First-principles data

1. LaTiO<sub>2</sub>Se (P4/mmm), on the lattice of LaTiO2S: GGA-PBEsol density of electronic states g(E) within roughly 0.2 eV on either side of the Fermi level 0.352 states/eV per atom
2. Cu<sub>3</sub>ZnO<sub>4</sub> (Pm-3m): LDA density of electronic states g(E) within roughly 0.2 eV on either side of the Fermi level 0.553 states/eV per atom
3. Ta<sub>3</sub>W<sub>2</sub>C<sub>3</sub>Si<sub>2</sub> (R3m): r²SCAN density of electronic states g(E) within roughly 0.2 eV on either side of the Fermi level 0.601 states/eV per atom
4. MoSiC<sub>2</sub> (P3m1), +2.4% biaxial strain in the (10-10) plane, other dimensions held: LDA density of electronic states g(E) within roughly 0.2 eV on either side of the Fermi level 0.423 states/eV per atom, strain-induced change in total energy 21.37 meV atom⁻¹, mean in-plane normal stress in the tension-positive convention 12.74 GPa
5. Pb<sub>2</sub>TiNbO<sub>6</sub> (P4/mmm): GGA-PBE density of electronic states g(E) within roughly 0.2 eV on either side of the Fermi level 0.235 states/eV per atom
6. B2 CoFe: GGA-PBE density of electronic states g(E) within roughly 0.2 eV on either side of the Fermi level 0.682 states/eV per atom, average Fermi velocity 4.022 10⁵ m/s, spin polarization ratio near the Fermi energy -54.80 %, highest spin magnetic moment among all atomic sites 2.801 Bohr magnetons, energy per atom referenced to the Cmmm structure -92.40 meV atom⁻¹ [lab value: ordered moment 2.9 μB (for Fe)]
7. zincblende NbN: GGA-PBEsol density of electronic states g(E) within roughly 0.2 eV on either side of the Fermi level 0.702 states/eV per atom, average Fermi velocity 3.728 10⁵ m/s, energy relative to the P63/mmc (form 1) phase 311.2 meV atom⁻¹
8. Tl<sub>3</sub>Al (P-6m2), at 2 GPa: GGA-PBE (remark: doubtful) density of electronic states g(E) within roughly 0.2 eV on either side of the Fermi level 0.332 states/eV per atom
9. PtNi<sub>3</sub>Al<sub>4</sub> (Pm), +1% uniaxial strain along [010]: GGA-PBE density of electronic states g(E) within roughly 0.2 eV on either side of the Fermi level 0.366 states/eV per atom, strain-induced change in total energy 0.883 meV atom⁻¹, longitudinal stress in uniaxial tension (+) or compression (−) 2.086 GPa
10. ReFe<sub>2</sub>Si (Fm-3m), on the lattice of MnFe2Si: GGA-PBEsol density of electronic states g(E) within roughly 0.2 eV on either side of the Fermi level 0.727 states/eV per atom, average Fermi velocity 2.988 10⁵ m/s, spin polarization ratio near the Fermi energy 61.88 %, highest spin magnetic moment among all atomic sites 1.120 Bohr magnetons, isotropically averaged Drude plasma energy 4.718 eV, directionally averaged resistivity–mean free path product 8.851 10⁻¹⁶ Ω m²
11. Mo<sub>2</sub>Ru (Fm-3m), at 3 GPa: GGA-PBE density of electronic states g(E) within roughly 0.2 eV on either side of the Fermi level 1.075 states/eV per atom, average Fermi velocity 4.435 10⁵ m/s
12. Hg2BiCl (R3m), at 1 GPa: GGA-PBE density of electronic states g(E) within roughly 0.2 eV on either side of the Fermi level 0.197 states/eV per atom
13. Pt<sub>5</sub>NiGe<sub>2</sub>Si (Pm): GGA-PBE density of electronic states g(E) within roughly 0.2 eV on either side of the Fermi level 0.256 states/eV per atom
14. Sn<sub>2</sub>GeSi<sub>2</sub> (R3m): LAK density of electronic states g(E) within roughly 0.2 eV on either side of the Fermi level 0.015 states/eV per atom
15. hcp Rh (P6<sub>3</sub>/mmc): PW91 density of electronic states g(E) within roughly 0.2 eV on either side of the Fermi level 1.748 states/eV per atom, average Fermi velocity 3.893 10⁵ m/s
16. Al<sub>3</sub>Ni<sub>2</sub> (R-3m), +3% biaxial strain in the (11-20) plane, other dimensions held: LDA density of electronic states g(E) within roughly 0.2 eV on either side of the Fermi level 0.660 states/eV per atom